DFT results

a capacitor stack at 0 V (film: wurtzite Al0.67Sc0.33N (0001), both electrodes: Ru (0001)) (10-cation-layer film, minority cations ordered in zigzag chains, hcp-Ru electrodes strained to the film lattice, monodomain model with sharp interfaces) was studied in r2SCAN+rVV10 (remark: not checked against measurements), where its minor principal strain imposed on the electrode to fit the film (positive in tension) equals 0.3 % and its algebraically larger principal strain of the electrode made commensurate with the film (compression negative) equals 0.8 %.
Within r2SCAN+rVV10, a tetragonal P4mm PbZr0.5Ti0.5O3(001) slab between two TiN(001) contacts held at the same potential (17 cation planes thick, ending in PbO, ordered alloy, rock-salt TiN strained to fit the film, abrupt single-domain model) (remark: not checked against measurements) is found to have a minor principal strain imposed on the electrode to fit the film (positive in tension) of -5.5 % and an algebraically larger principal strain of the electrode made commensurate with the film (compression negative) of -5.5 %.